{"compound": "Sr4Au2N", "space_group": "I4/mmm", "system": "neutral Au-on-Sr antisite (14-fold site), 35-atom cell, from the pure elements", "method": "PET-OMat-S (machine-learned potential)", "formation energy [eV]": 0.55}
{"compound": "rhombohedral Li2PbGeCl6", "space_group": "R3", "system": "neutral point defect Ge_Cl (site 2 of 2), 40-atom supercell, referenced to the pure elements", "method": "r2SCAN+rVV10", "formation energy [eV]": 4.51}
{"compound": "trigonal Ti3FeS6", "space_group": "P-31c", "system": "neutral point defect Fe_i, 40-atom supercell, referenced to the pure elements", "method": "DFT-r2SCAN", "formation energy [eV]": 0.36}
{"compound": "rhombohedral Y6ScAlN8", "space_group": "R-3m", "system": "neutral point defect Va_Y (site 3 of 3), 48-atom supercell, referenced to the pure elements", "method": "TM", "remark": "doubtful: it includes the strain energy of another functional's geometry", "formation energy [eV]": 8.52}
{"compound": "CsK2YbP2O8", "space_group": "P-3m1", "system": "neutral K vacancy, 28-atom cell, from the pure elements", "method": "DFT-PBEsol", "remark": "doubtful: the result may have an error that comes from the set-up or the analysis", "formation energy [eV]": 4.71}
{"compound": "tetragonal Na4TcO5", "space_group": "I4", "system": "neutral point defect Va_Na, 30-atom supercell, referenced to the pure elements", "method": "DFT-HSE06", "remark": "doubtful: it includes the strain energy of another functional's geometry", "formation energy [eV]": 1.55}
{"compound": "Ti2TaB6", "space_group": "P-31m", "system": "neutral Ta-on-Ti antisite, 54-atom cell, from the pure elements", "method": "PET-OMat-S (machine-learned potential)", "formation energy [eV]": 1.12}
{"compound": "trigonal HfV8Mo3", "space_group": "P3m1", "system": "neutral point defect Va_V (site 1 of 4), 36-atom supercell, referenced to the pure elements", "method": "DFT-PBEsol", "formation energy [eV]": 2.73}